Task: estimate the r2SCAN ΔSCF result for a random atom in a-InGaZnO (In:Ga:Zn = 3:1:1) (free of defects) (remark: not checked against measurements; a learned potential made the glass).
Answer: core-level In 3d binding-energy shift (relative to its element's mean in the defect-free film, mean over 16 sites) 0.02 eV, core-level In 3d binding-energy shift (relative to its element's mean in the defect-free film, lowest of 16 sites) -0.37 eV, core-level In 3d binding-energy shift (relative to its element's mean in the defect-free film, highest of 16 sites) 0.43 eV, scatter (1σ) of the core-level In 3d binding-energy shift (over 16 sites) 0.25 eV, core-level In 3d binding-energy shift (relative to its element's mean in the defect-free film, mean over the 9 sites where it's bonded to 5 O) 0.14 eV and core-level In 3d binding-energy shift (relative to its element's mean in the defect-free film, mean over the 7 sites where it's bonded to 6 O) -0.12 eV